Computed values

Compound & Case & Theory & Remark & Segregation energy from a substitutional site in bulk Cu (negative if bound) (most stable site) [eV] \\
\hline
Ag at the Σ13 (510)[001] symmetric tilt grain boundary in fcc Cu & solute coverage of one atom per 0.98 nm² & PBEsol & the same calculation in r2SCAN missed its lab check & -0.86 \\